DFT results

## ordered HgSe0.8Te0.2 (P3m1, No. 156)
PBEsol results
formation energy from the elements: -0.17 eV/atom

## hexagonal NiSe (P63/mmc)
SOGGA results
density of states within about 0.2 eV of the Fermi energy: 0.587 states/eV per atom
average vF: 4.329 10⁵ m/s
G_Hill: 33.51 GPa
aggregate Young's modulus Y (VRH): 93.33 GPa
second-order elastic constant C11: 198.7 GPa
second-order elastic constant C12: 135.8 GPa

## ordered Ga0.5Al0.5Sb0.25As0.75 (P3m1, No. 156)
r²SCAN results
mean atomic volume: 24.4 Å³ per atom

## SrAg2GeS4 (Pmn21), -1.5% biaxial strain in the (100) plane
PBEsol results
direction-averaged hole mass mh (harmonic mean): 0.827 mₑ
strain energy: 1.187 meV atom⁻¹
mean in-plane normal stress in the tension-positive convention: -0.500 GPa